First-principles data

When Sr2P2O7 [C2/m] is calculated with r²SCAN+D3(BJ), the formation energy is -2.99 eV per atom.
When monoclinic NiP2 [C2/c, no. 15] is calculated with r2SCAN (remark: without LO-TO splitting), the highest phonon wavenumber at q = 0 (without LO–TO splitting) is 470 1/cm.